First-principles data

initially bare amorphous Al2O3, after adsorbing 5.4 HF per nm², 1.11 nm² cell | r2SCAN+rVV10 (remark: a rebuilt layer, which a real surface needn't reach; one patch of a glass that a learned potential made; the slab may be too thin) | E_vac(modified) − E_vac(unmodified), each relative to the potential deep in the slab -0.91 eV
free-OH-terminated a-SiO2 with 4.1 HCl/nm² adsorbed (rearranged structure), surface unit cell of 1.45 nm² | RPBE//r2SCAN+rVV10 (remark: a rebuilt layer, which a real surface needn't reach; one patch of a glass that a learned potential made) | E_vac(modified) − E_vac(unmodified), each relative to the potential deep in the slab 0.25 eV
aminated monoclinic HfO2(001), with 3.8 bridging NH2 and 3.8 bridging OH per nm², after adsorbing 5.7 HCl per nm², 1.05 nm² cell | rev-vdW-DF2//r2SCAN+rVV10 (remark: a rebuilt layer, which a real surface needn't reach; the starting surface has a lower form) | E_vac(modified) − E_vac(unmodified), each relative to the potential deep in the slab 0.81 eV
reorganized amorphous Si3N4 surface with NH2 and NH terminations after displacement of 1.7 NH2 nm⁻² by Br, surface unit cell of 1.16 nm² | r2SCAN+rVV10 (remark: one patch of a glass that a learned potential made) | E_vac(modified) − E_vac(unmodified), each relative to the potential deep in the slab 0.62 eV